Calculations on the band of the bend of OH bonded to Si (one mode per cell) at the reacting site after the step O-SiMe3* + GaMe3 → O-GaMe2* + SiMe4 (earlier: SiMe3(NMe2) binds at O-H and loses NMe2 as HNMe2) on α-cristobalite SiO2(101) with 4.9 single silanols per nm² (1.6 nm² cell) with r²SCAN+rVV10 (remark: the product may have lower forms) yield a contribution of the assigned motion to the band of 72 %.